Calculated properties

Task: estimate the HISS result for Ti on Zr's site in monoclinic ZrO2 (space group P21/c) (net spin 1 μB at charge +1 and 0 μB at charge 0) (remark: the same atoms are lower as another defect; such values missed their lab check).
Answer: effective phonon energy ħΩ in charge state +1, along the +1/0 configuration coordinate 37 meV, structural relaxation energy of the q = 0 state from the atomic positions of the q = +1 state 1.51 eV, electron–phonon coupling strength (Huang–Rhys factor) in charge state 0, from the geometry of charge state +1 36, effective phonon energy ħΩ in charge state 0, along the +1/0 configuration coordinate 38 meV and emission FWHM at 0 K for electron capture in charge state +1 0.60 eV

Task: estimate the r2SCAN result for Al on Ga's site next to Li on Zn's site in InGaZnO4 (space group P2/m) (with its cations ordered, net spin 1 μB at charge 0 and 0 μB at charge -1) (remark: the pair isn't bound at some charges; depends on the cell's size; such values missed their lab check).
Answer: effective phonon energy ħΩ in charge state 0, along the 0/-1 configuration coordinate 24 meV, structural relaxation energy of the q = -1 state from the atomic positions of the q = 0 state 0.30 eV, electron–phonon coupling strength (Huang–Rhys factor) in charge state -1, from the geometry of charge state 0 5.0, effective phonon energy ħΩ in charge state -1, along the 0/-1 configuration coordinate 33 meV and emission FWHM at 0 K for electron capture in charge state 0 0.34 eV